First-principles data

| Crystal | Symmetry | Case | Method | Theoretical energy gap [eV] | lab value |
|---|---|---|---|---|---|
| PtCu3 | #221 | biaxially strained by +1% in the (110) plane | TM | 0.0 | unstrained PtCu3 (ordered L1_2, Pm-3m): band gap = 0 eV (metallic, no gap) |